DFT results

Calculations on tetragonal MgPdAu6 (I4/mmm) (-0.8% biaxial strain in the (001) plane) with PET-OMat-S (machine-learned potential) yield an energy relative to the unstrained cell of 0.643 meV/atom and a mean in-plane stress, positive in tension of -0.774 GPa.

Calculations on orthorhombic ZrCo5NiGe6 (Cmm2) (+2% biaxial strain in the (010) plane, other dimensions held) with PBEsol (remark: doubtful: two programs disagree under PBEsol) yield an energy relative to the unstrained cell of 14.38 meV/atom.